First-principles data

We ran r2SCAN+rVV10 on a 3-atom W cluster on bare C54-TiSi2(001) (lowest flat-lying form) (remark: the thin slab distorts; the surface is metastable, as it has a lower form) and found that its closest W···W contact within the cluster is 2.53 Å, its nearest-neighbour distance to surface Si is 2.50 Å, its net Bader charge of the cluster is -0.39 e, its Hirshfeld net spin population N↑ − N↓ of the cluster is 0.0 μB and its E$_{adh}$ (vs. isolated cluster at its as-adsorbed geometry, positive if bound) is 11.80 eV.
We ran r2SCAN+rVV10 on a 4-atom W cluster on α-cristobalite SiO2(101) with 2.4 OSiMe3 and 2.4 OH per nm² (lowest flat-lying form) (remark: may include a change of the surface itself; an atom lies within the surface; the flat form isn't level) and found that its closest W···W contact within the cluster is 2.25 Å, its nearest-neighbour distance to surface H is 2.09 Å, its net Bader charge of the cluster is 0.27 e, its Hirshfeld net spin population N↑ − N↓ of the cluster is 0.0 μB and its E$_{adh}$ (vs. isolated cluster at its as-adsorbed geometry, positive if bound) is 1.87 eV.
We ran r2SCAN+rVV10 on an adsorbed W 5-mer on clean rutile-type TiO$_2$(110) (most stable 3D or vertical isomer) (remark: the program warned about an electronic state; depends on the slab's thickness) and found that its closest W···W contact within the cluster is 2.49 Å, its nearest-neighbour distance to surface O is 2.04 Å, its net Bader charge of the cluster is 2.95 e, its Hirshfeld net spin population N↑ − N↓ of the cluster is 0.2 μB and its E$_{adh}$ (vs. isolated cluster at its as-adsorbed geometry, positive if bound) is 11.86 eV.